Sr4Nb2O9 (space group P63/m), (10-14) surface
functional: r2SCAN
surface energy σ: 0.9 J/m2

Hf4PdCu (space group Cmmm), (001) surface
functional: PBEsol
surface energy σ: 2.1 J/m2

Nb6InSb (space group Pm-3), (100) surface
functional: r2SCAN
surface energy σ: 2.1 J/m2

WZ InP (10-13)
functional: r2SCAN+rVV10
surface energy σ: 0.9 J/m2
experiment: InP (F-43m): surface energy = 0.86 J/m² (single crystal, (110) face, indentation bend fracture)

RbNa3Hg4 (space group Pmma), (221) surface
functional: r2SCAN
surface energy σ: 0.3 J/m2

tetragonal MgCd2ZnTe4 (001) (space group I-42m, No. 121)
functional: r2SCAN
surface energy σ: 0.4 J/m2

Zr3Bi (space group I-4), (112) surface
functional: r2SCAN
surface energy σ: 1.4 J/m2

monoclinic Sb2OSeS (01-1) (space group C2/m, No. 12)
functional: r2SCAN+rVV10
surface energy σ: 0.2 J/m2

orthorhombic Pr3In2Sn3 (001) (space group Cmcm, No. 63)
functional: r2SCAN
surface energy σ: 1.0 J/m2

orthorhombic GeBrF3 (203) (space group Cmc2_1, No. 36)
functional: r2SCAN+rVV10
surface energy σ: 0.1 J/m2

cubic ordered Hf0.5Zr0.5W2 (211) (space group F-43m, No. 216)
functional: r2SCAN
surface energy σ: 3.3 J/m2

Cu2Al2Te3S (space group C2), (11-1) surface
functional: r2SCAN+rVV10
surface energy σ: 0.5 J/m2

monoclinic Sc2V3Si4 (001) (space group P2_1/c, No. 14)
functional: r2SCAN
surface energy σ: 2.3 J/m2

hexagonal Zn2Ti3O8 (0001) (space group P6_3mc, No. 186)
functional: r2SCAN
remark: may be polar
surface energy σ: 0.9 J/m2

tetragonal V5Ru2Os (101) (space group I4/mmm, No. 139)
functional: r2SCAN+rVV10
surface energy σ: 3.6 J/m2

tetragonal Sc2SiSe (100) (space group I4_1/amd, No. 141)
functional: r2SCAN+rVV10
surface energy σ: 0.9 J/m2

orthorhombic Sc3GaS (201) (space group Pnma, No. 62)
functional: r2SCAN
surface energy σ: 1.4 J/m2

monoclinic LaTa3O9 (011) (space group P2_1/m, No. 11)
functional: r2SCAN
surface energy σ: 0.7 J/m2

YMoF6 (space group R-3), (02-21) surface
functional: r2SCAN
remark: may be polar
surface energy σ: 0.9 J/m2

monoclinic LuTa3O9 (10-2) (space group P2_1/m, No. 11)
functional: r2SCAN+rVV10
surface energy σ: 1.1 J/m2

LaPd2Al2 (space group P4/nmm), (103) surface
functional: r2SCAN
surface energy σ: 1.2 J/m2

lacunar spinel AlMo4S8 (100) (space group F-43m, No. 216)
functional: PBEsol
surface energy σ: 0.5 J/m2

cubic ZrCu4Ag (311) (space group F-43m, No. 216)
functional: r2SCAN
surface energy σ: 1.8 J/m2

Fe8Si (space group I4/mmm), (411) surface
functional: r2SCAN
surface energy σ: 2.4 J/m2

BaAg3Cd2 (space group P6/mmm), (10-10) surface
functional: r2SCAN
surface energy σ: 0.7 J/m2

rhombohedral Ca3Al2O6 (10-11) (space group R-3, No. 148)
functional: r2SCAN
remark: perhaps lowered by a distortion
surface energy σ: 1.2 J/m2

tetragonal NbCuSi (001) (space group P4/nmm, No. 129)
functional: r2SCAN
surface energy σ: 2.2 J/m2

α-AlF3 (space group R-3c), (10-14) surface
functional: r2SCAN
surface energy σ: 1.2 J/m2

ScFeGe (space group P-62m), (10-10) surface
functional: r2SCAN
surface energy σ: 1.7 J/m2

ZrOS (space group P213), (210) surface
functional: r2SCAN
surface energy σ: 1.1 J/m2

Sc3GeTe2 (space group Fddd), (103) surface
functional: r2SCAN
surface energy σ: 0.6 J/m2

monoclinic Cu2SiSe3 (101) (space group Cc, No. 9)
functional: r2SCAN+rVV10
remark: may be polar
surface energy σ: 0.6 J/m2